## Ir (space group Fm-3m), free-standing 0.67 nm thick (111) film, 3 atomic layers, with 7.8 O atoms/nm² adsorbed in an ordered layer on the top face
r2SCAN results
remark: not checked against measurements; magnetic here, unlike the bulk, perhaps spuriously
adsorption energy per O atom relative to ½ O2 (negative = bound, no ZPE): -1.62 eV